Computed values

the reaction CH2NH2* → CH2* + NH2* on Pt(111) by rev-vdW-DF2 (remark: not checked against measurements) → reaction energy E_rxn, non-interacting separate adsorbates 0.57 eV
glassy CaMgSi2O6, reaction Mg-O + NH3 → Mg-NH2 + H-O of one molecule with one Mg-O bond, at one 2.19 Å bond picked as typical, with the attacked Mg bonded to 6 O, and the leaving O to 1 Si, 2 Mg and 1 Ca at angles of 93°, 113° and 138° to the bond by PBE0-D3(BJ) on r²SCAN+rVV10 geometries (remark: the same calculation in r2SCAN+rVV10 missed its lab check on reaction energies; a learned potential made the glass; other bonds change too; the search is unsure in glasses with a metal) → energy of reaction from the separated gas molecule and glass, negative when energetically favored 1.54 eV
hydroxylated monoclinic-phase ZrO2(001) at 7.5 bridging OH per nm², reaction O-H* + O-Zr(C5H5)(NMe2)2* → (O)2Zr(C5H5)(NMe2)* + HNMe2 (later ligand exchange; following O-H* + ZrCp(NMe2)3 → O-Zr(C5H5)(NMe2)2* + HNMe2; the grafted Zr is bonded to two O and one OH of the surface), A_cell = 1.07 nm² by HSE06-D3(BJ)//r²SCAN+rVV10 (remark: not checked against measurements) → reaction energy to the separated products 0.11 eV, ΔE_r (to separated products, best site found) 0.01 eV, surface reaction energy before desorption of the gaseous product -1.23 eV, energy cost of releasing the product molecule from the surface into the gas phase 1.34 eV
the reaction AlBr2I* → AlBrI* + Br* on Al-terminated D023-ZrAl3(110) by RPBE//rev-vdW-DF2 (remark: this method puts whole depositions too far uphill) → reaction energy E_rxn, non-interacting separate adsorbates -0.22 eV
dissociation of adsorbed HCHO into adsorbed CH2 and O on CO-precovered Ir(111) (7.8 CO per nm²), slab cell with a surface area of 1.03 nm² by optB88-vdW//rev-vdW-DF2 (remark: not checked against measurements; the layer rearranges into a higher form than its reference, and a lower one may exist) → reaction energy E_rxn, non-interacting separate adsorbates 0.16 eV
dissociation of RhO(hfac)* into RhO* and hfac* on Rh(100), hfac: hexafluoroacetylacetonate by r²SCAN+rVV10//rev-vdW-DF2 (remark: this method puts whole depositions too far uphill) → reaction energy E_rxn, non-interacting separate adsorbates 0.30 eV
Ge(100)-(2×1), with one H on each dimer atom, etch step (*Ge)GeBr3 + Br(g) → *Ge• + GeBr4(g) (Br• breaking the last Ge-Ge back bond; once the site has reacted with 2 HBr), 1.28 nm² cell by rev-vdW-DF2//r²SCAN+rVV10 (remark: not checked against measurements; its electronic state is in doubt; without the halogen atom's spin-orbit coupling) → reaction energy before product desorption, relative to the separated reactants -1.60 eV
a-Si3N4 with coverages of 4.3 nm⁻² for F and 4.3 nm⁻² for NH, etch step (*N)2(*NH)SiF + HF(g) + HF(g) → (*N)(*NH)SiF2 + *NH + HF(g) (HF breaking the Si-N back bond (to *N), with a second HF as the proton's relay), reacting Si: initial d(Si-F) = 1.59 Å, d(Si-N) = 1.69, 1.80, 1.84 Å, 1.80 Å bond broken, 1.16 nm² supercell by HSE06-D3(BJ)//r²SCAN+rVV10 (remark: not checked against measurements; a ligand bridges two atoms, which the equation doesn't show; its edge-sharing tetrahedra may be unusually reactive; one patch of a glass that a learned potential made; one site of one small amorphous model; the surface is metastable, as it has a lower form) → reaction energy from separated reactants to separated products -0.28 eV
amorphous SiO_x network with stoichiometry x = 1.75 (represented by Si40O70), reaction Si-O + HBr → Si-Br + H-O of one molecule with one Si-O bond, for a single 1.63 Å bond selected for its low transition-state energy, attacked Si coordinated by 3 O and 1 Si, leaving O by 2 Si, Si–O–Si angle 129° by r²SCAN+rVV10 (remark: this method missed its lab check on reaction energies; the glass is a bond-switching model) → energy of reaction from the separated gas molecule and glass, negative when energetically favored 0.09 eV
H elimination from adsorbed cyclo[CH2CH2CH2CH2CH] to adsorbed cyclo[CH2CH2CH2CHCH] plus adsorbed H on the Al-terminated NiAl(100) surface by rev-vdW-DF2 (remark: not checked against measurements) → reaction energy E_rxn, non-interacting separate adsorbates -0.48 eV
breakup of surface-bound SiBrCl into an adsorbed SiBr fragment and one chlorine adatom on the scandium/silicon-terminated (010) face of ScSi (c the shortest axis, b the longest) by RPBE//rev-vdW-DF2 (remark: not checked against measurements; an adsorbate has partly split) → reaction energy E_rxn, non-interacting separate adsorbates -1.34 eV
Si22C22O33H66 supercell representing low-k OSG (SiCOH) with one terminal methyl per Si, reaction Si-CH3 + CH3OH → Si-OCH3 + CH4 of one molecule with one Si-CH3 bond, for one 1.84 Å Si–C bond selected for low transition-state energy, attacked Si coordinated by 3 O and 1 C, leaving C by 3 H and 1 Si, at 111°, 111° and 112° to the breaking bond by r²SCAN+rVV10 (remark: this method missed its lab check on reaction energies; the glass is a bond-switching model) → ΔE_r (free gas + empty glass → reacted glass + free gaseous byproduct, < 0 if favorable) -1.23 eV